Calculated properties

[r²SCAN] monoclinic boron carbide (Cm, no. 8), Cl substitutional on C, substitutional site 2a, coordination number 4 with B ligands, mean bond length at the site 1.56 Å: Cl–B nearest-neighbour bond length for charge 0 = 1.85 angstrom, Cl dopant offset from the lattice site at q = 0 = 0.24 angstrom, Cl–B nearest-neighbour bond length for charge -2 = 1.85 angstrom, Cl dopant offset from the lattice site at q = -2 = 0.24 angstrom
[PBE0-D3(BJ)] gas-phase reaction Ba(tfac)2 → Ba(tfac) + tfac, tfac: trifluoroacetylacetonato: minimum Ba-O distance to the leaving ligand in the reactant = 2.535 angstrom, maximum Ba-O distance to the leaving ligand in the reactant = 2.554 angstrom, Σ(Wiberg-Mayer bond orders) to the leaving ligand = 0.24, Bader fragment charge of the leaving ligand before dissociation = -0.86 e, electronic dissociation energy to frozen fragments = 543 kJ mol⁻¹
[r²SCAN+rVV10] amorphous MoO3 with 4.1 OH per nm² (a model of molybdenum's native oxide), reaction C6H6N* + H2O → aniline + OH* at a full inhibitor layer of aniline (bound by aniline + OH* → C6H6N* + H2O; 2.7 per nm²), 1.46 nm² cell (remark: this method missed its lab check on layers' densities and losses; one patch of a glass that a learned potential made): net reaction energy with reactants and products at infinite separation = 0.12 eV
[r²SCAN+rVV10] porous organosilicate glass (SiCOH) with a CH3:Si ratio of 2:3 (Si27C18O45H54 model), reaction Si-CH3 + HF → Si-F + CH4 of one molecule with one Si-CH3 bond, at one 1.84 Å bond picked for a low transition state, with the attacked Si bonded to O at 1.62, O at 1.62, O at 1.63 and C at 1.84 Å, and the leaving C to H at 1.09, H at 1.10, H at 1.10 and Si at 1.84 Å at angles of 110°, 111° and 111° to the bond, in the product (remark: the glass is a bond-switching model): net charge on the attacked Si by Bader partitioning = 3.27 e, AIM charge on the fluorine atom from the reactant molecule = -0.85 e
[rev-vdW-DF2//r²SCAN+rVV10] hydroxylated monoclinic HfO2(001), with 7.6 bridging OH per nm², reaction O-H* + InMe3 → O-InMe2* + CH4 (first ligand exchange), 1.06 nm² supercell (remark: r2SCAN+rVV10 missed its lab check on barriers): transition-state energy above the adsorbed reactants = 0.49 eV, E(TS) − E(separated reactants) = -0.47 eV, transition-state energy relative to the adsorbed products = 1.67 eV, overall activation energy (maximum energy increase from any state to any later state, including desorption) = 0.49 eV
[transition-state theory on r²SCAN+rVV10] bare (110) face of tungsten, reaction Hf(NMe2)4 → Hf(NMe2)3* + NMe2* (Hf(NMe2)4 = tetrakis(dimethylamido)hafnium) at a full inhibitor layer of ethanol (bound by EtOH → C2H5O* + ½ H2; 6.7 per nm²), 1.48 nm² surface unit cell, gas-phase pressure of 10 Pa (remark: not checked against measurements; a higher saddle may lie on the way; a product has no bond to the surface, and might desorb; the inhibitors move aside, over an unknown barrier; the product can fall back, so it assumes a further step that takes 1 s; with estimated vibrations): log10(net TOF / s⁻¹) at 150 °C, without competing reactions = -44.5, log10(net TOF / s⁻¹) at 250 °C, without competing reactions = -38.5, log10(net TOF / s⁻¹) at 350 °C, without competing reactions = -35.5
[LAK on r²SCAN geometries] InGaZnO4 in the amorphous phase, Ga atom (bonded to 4 O; 3.07 Å from the defect) at an O vacancy holding one H (charge +1; as H on metal; the missing O was bonded to 1 In, 1 Ga and 2 Zn; nearest metals Ga at 2.0 Å, Zn at 2.2 Å, Zn at 2.4 Å, In at 3.0 Å and Ga at 3.1 Å) (remark: such values missed their lab check; a learned potential made the glass): ⁷¹Ga quadrupole coupling C_Q (eQV_zz/h) = -14.4 MHz
[RPBE on rescaled rev-vdW-DF2 geometries] Si-terminated PtSi(011) with one Pt atom 1.0 Å below the surface replaced by Ga, lattice parameters b < a < c, Ga moves off the lattice site on relaxation (remark: the same calculation in rev-vdW-DF2 missed its lab check on pure metals): Ga-on-Pt defect formation energy E_f (chemical potentials: gas-phase GaH3 − 3/2 H2 for Ga, elemental solid for Pt) = 0.30 eV, seg. energy (ref. like site at depth 4.0 Å, negative favors this site) = -1.08 eV